Relaxed structures from a DFT study of Pt(MeCp)Me3 adsorbed on bare amorphous InGaZnO4

They can include metastable forms and reference structures, such as a clean host or a free molecule. Learned potentials proposed many of the starting structures, and made any amorphous part.

A slab (C9Ga12H22In12O51PtZn12), relaxed in r2SCAN+rVV10 with the first 49 atoms held:
119
Lattice="10.829 0 0 0.3179 10.7511 0 0 0 32" pbc="T T F"
H 6.159 1.301 5.038
H 9.985 6.903 5
O 6.706 1.677 5.732
H 1.831 8.44 5.737
O 10.09 6.826 5.95
H 6.772 5.285 6.134
O 8.868 9.608 6.05
O 2.513 8.651 6.381
H 3.297 10.146 6.561
Zn 3.717 7.121 6.902
Zn 6.086 3.032 7.03
O 6.423 4.947 6.963
O 2.601 5.678 7.016
In 7.698 0.346 7.124
Zn 0.766 6.134 7.088
Ga 9.493 8.29 7.071
O 3.888 10.652 7.162
O 5.386 7.717 7.442
O 4.489 2.702 8.114
O 0.259 7.92 8.051
O 1.716 3.176 8.243
Zn 1.709 9.127 8.236
Ga 4.83 9.322 8.173
O 7.258 2.042 8.269
In 2.622 1.39 8.402
H 9.552 5.044 8.396
O 10.501 5.272 8.447
O 8.415 7.617 8.45
O 6.345 10.305 8.376
In 3.377 4.463 8.578
In 6.727 6.307 8.645
O 9.246 10.389 8.787
O 0.994 0.127 8.881
O 3.435 8.629 9.243
In 5.629 1.426 9.6
O 8.09 4.944 9.619
O 4.987 5.459 9.582
Ga 10.218 0.599 9.681
O 9.913 2.411 9.734
Zn 8.079 2.971 9.749
In 10.23 7.105 9.838
In 7.68 9.351 9.783
In 0.573 3.853 9.89
O 3.678 0.929 10.12
O 2.184 5.177 10.183
Zn 4.381 7.154 10.381
O 6.287 7.765 10.385
O 6.467 2.804 10.964
Zn 2.419 8.977 10.968
O 6.56 0.07 11.005
O 0.619 8.418 10.969
O 10.398 5.518 11.169
O 8.833 8.318 11.186
Zn 5.679 4.55 11.29
O 1.575 2.458 11.353
Ga 8.675 4.987 11.425
O 10.046 0.346 11.565
Ga 2.955 1.257 11.803
O 3.239 7.277 11.941
Ga 10.228 9.297 12.029
Ga 7.138 7.499 12.12
In 2.362 5.33 12.229
O 7.128 5.647 12.163
O 8.963 3.401 12.326
O 2.976 10.225 12.259
O 4.263 4.553 12.634
In 6.426 1.188 12.671
In 10.805 2.345 12.698
O 4.373 1.662 12.938
O 5.867 8.377 13.289
Zn 3.965 8.47 13.341
O 0.927 4.43 13.459
O 8.421 7.707 13.542
O 10.702 9.545 13.84
Zn 1.829 10.341 13.846
O 1.44 1.439 13.934
Ga 4.668 3.266 13.876
O 6.541 2.879 13.999
Ga 8.29 3.384 14.084
O 7.599 10.603 14.158
Zn 9.142 0.207 14.317
O 9.52 2.031 14.471
Ga 7.192 8.841 14.526
O 2.558 8.772 14.628
Zn 0.907 8.012 14.773
O 8.995 4.854 14.956
H 2.518 6.023 15.033
Ga 10.957 4.913 15.059
Ga 8.746 6.733 15.095
H 4.289 6.082 15.161
O 3.789 3.272 15.424
O 10.615 6.731 15.392
H 4.699 10.659 15.617
In 1.969 2.308 15.695
C 3.356 6.147 15.731
O 7.608 7.843 16.004
H 3.292 7.117 16.219
O 1.067 4.063 16.338
H 3.89 9.558 16.723
C 4.597 10.388 16.68
Pt 3.246 4.63 17.043
H 5.571 10.038 17.027
H 5.782 4.247 17.111
H 5.489 6.009 17.075
C 3.819 0.808 17.483
C 5.176 5.062 17.515
C 2.428 1.254 17.604
H 1.625 0.533 17.743
C 4.611 1.698 18.155
H 5.691 1.663 18.2
H 1.539 6.081 18.311
C 2.469 2.457 18.452
C 2.587 5.846 18.518
H 5.309 5.12 18.596
H 3.163 6.772 18.573
C 3.793 2.714 18.758
H 1.599 2.953 18.858
H 4.14 3.459 19.456
H 2.652 5.339 19.485

A slab (C9Ga12H22In12O51PtZn12), relaxed in r2SCAN+rVV10 with the first 49 atoms held:
119
Lattice="10.829 0 0 0.3179 10.7511 0 0 0 32" pbc="T T F"
H 6.159 1.301 5.038
H 9.985 6.903 5
O 6.706 1.677 5.732
H 1.831 8.44 5.737
O 10.09 6.826 5.95
H 6.772 5.285 6.134
O 8.868 9.608 6.05
O 2.513 8.651 6.381
H 3.297 10.146 6.561
Zn 3.717 7.121 6.902
Zn 6.086 3.032 7.03
O 6.423 4.947 6.963
O 2.601 5.678 7.016
In 7.698 0.346 7.124
Zn 0.766 6.134 7.088
Ga 9.493 8.29 7.071
O 3.888 10.652 7.162
O 5.386 7.717 7.442
O 4.489 2.702 8.114
O 0.259 7.92 8.051
O 1.716 3.176 8.243
Zn 1.709 9.127 8.236
Ga 4.83 9.322 8.173
O 7.258 2.042 8.269
In 2.622 1.39 8.402
H 9.552 5.044 8.396
O 10.501 5.272 8.447
O 8.415 7.617 8.45
O 6.345 10.305 8.376
In 3.377 4.463 8.578
In 6.727 6.307 8.645
O 9.246 10.389 8.787
O 0.994 0.127 8.881
O 3.435 8.629 9.243
In 5.629 1.426 9.6
O 8.09 4.944 9.619
O 4.987 5.459 9.582
Ga 10.218 0.599 9.681
O 9.913 2.411 9.734
Zn 8.079 2.971 9.749
In 10.23 7.105 9.838
In 7.68 9.351 9.783
In 0.573 3.853 9.89
O 3.678 0.929 10.12
O 2.184 5.177 10.183
Zn 4.381 7.154 10.381
O 6.287 7.765 10.385
O 6.467 2.804 10.964
Zn 2.419 8.977 10.968
O 6.544 0.064 10.999
O 0.626 8.411 10.966
O 10.413 5.521 11.176
O 8.845 8.319 11.175
Zn 5.688 4.559 11.272
O 1.573 2.46 11.394
Ga 8.685 4.992 11.424
O 10.051 0.342 11.565
Ga 2.95 1.244 11.8
O 3.235 7.278 11.936
Ga 10.244 9.295 12.032
Ga 7.135 7.503 12.115
In 2.336 5.337 12.23
O 7.133 5.651 12.155
O 8.979 3.403 12.305
O 2.946 10.226 12.286
O 4.252 4.565 12.587
In 6.429 1.197 12.655
In 10.821 2.323 12.752
O 4.363 1.662 12.933
O 5.861 8.391 13.284
Zn 3.965 8.463 13.333
O 0.966 4.437 13.53
O 8.407 7.746 13.524
Ga 4.663 3.283 13.823
O 10.729 9.537 13.845
Zn 1.881 10.346 13.941
O 6.513 2.881 13.984
Ga 8.257 3.397 14.042
O 1.423 1.437 14.068
O 7.616 10.638 14.123
Zn 9.169 0.198 14.31
O 9.466 2.035 14.441
Ga 7.189 8.895 14.501
O 2.574 8.702 14.648
Zn 0.908 7.974 14.764
O 8.89 4.914 14.874
H 5.311 5.637 15.009
Ga 10.833 4.886 15.062
Ga 8.725 6.788 15.081
H 4.517 0.141 15.155
O 3.749 3.467 15.347
O 10.586 6.723 15.385
H 2.96 5.954 15.595
In 1.944 2.557 15.726
C 5.67 5.513 16.036
O 7.669 7.967 16.003
H 6.572 4.893 16.052
H 4.109 9.699 16.235
C 4.812 10.535 16.195
O 0.576 3.866 16.389
H 5.89 6.488 16.465
H 5.81 10.168 16.451
C 3.143 6.013 16.672
H 3.587 6.973 16.923
C 4.105 0.88 17.129
Pt 4.347 4.455 17.149
H 2.221 5.832 17.227
H 1.921 0.569 17.463
C 2.752 1.274 17.451
C 4.966 1.708 17.823
H 6.046 1.651 17.795
C 2.84 2.358 18.403
C 4.198 2.627 18.626
H 5.118 6.53 18.58
C 4.936 5.479 18.806
H 2.004 2.796 18.93
H 5.863 5.045 19.194
H 4.574 3.165 19.482
H 4.169 5.416 19.583
